Calculated properties

r²SCAN predicts that O in fcc Cu (at the Σ5 (001) twist GB) (interstitial solute, areal density 1.56 nm⁻²) has a shortest O-Cu distance of 1.99 Å, a Bader charge of the O solute of -1.13 e and an expansion normal to the boundary, relative to the clean one of 0.09 Å.